tungsten diselenide (P2_1/m, No. 11)
functional: RPA@r2SCAN
heat of formation: -0.50 eV per atom
experiment: WSe2 (P63/mmc): formation enthalpy = -185.5 kJ/mol (powder, 298.15 K, fluorine combustion calorimetry)

HgPb6STe6 (R3m, No. 160)
functional: DFT-r2SCAN
heat of formation: -0.44 eV per atom

InGeTe2 (Imma, No. 74)
functional: WC
remark: doubtful: it includes the strain energy of another functional's geometry
heat of formation: -0.20 eV per atom

Zr2Sr2N5 (P4/mmm, No. 123)
functional: DFT-r2SCAN
heat of formation: -1.01 eV per atom

Na2TlPS4 (I-42m)
functional: DFT-PBEsol
heat of formation: -0.72 eV per atom

Al4ZnSb4S (R3m, No. 160)
functional: DFT-HSE06
heat of formation: -0.39 eV per atom

Bi2AuS3F (P2_1/m, No. 11)
functional: rev-vdW-DF2
remark: doubtful: it includes the strain energy of another functional's geometry
heat of formation: -0.65 eV per atom

Al2ZnGeO6 (P-6m2, No. 187)
functional: DFT (LDA)
heat of formation: -2.26 eV per atom

AlNiCoNb (P-43m, No. 215)
functional: DFT-PBEsol
heat of formation: -0.43 eV per atom

In5Ga3As8 (Pm)
functional: DFT-r2SCAN
heat of formation: -0.39 eV per atom

MnLa2CaO6 (R-3, No. 148)
functional: WC
heat of formation: -3.07 eV per atom

InCr2Hf (P4/mmm, No. 123)
functional: DFT-PBEsol
remark: not the ground state
heat of formation: 0.29 eV per atom

AuIrTi4 (P4/mmm, No. 123)
functional: LAK
remark: doubtful: it includes the strain energy of another functional's geometry
heat of formation: -0.56 eV per atom

ordered Mg0.5Hg0.5SnP2 (I-4, No. 82)
functional: DFT-PBEsol
heat of formation: -0.14 eV per atom

Zr2Ag2Ga3Sn (Fmmm)
functional: DFT-r2SCAN
heat of formation: -0.36 eV per atom

ordered MnAu5Al0.5In0.5 (I4/mmm, No. 139), spins ferromagnetic
functional: BEEF-vdW
remark: doubtful: it relaxed to a cell whose proportions differ from the given one's by over 8%
heat of formation: -0.07 eV per atom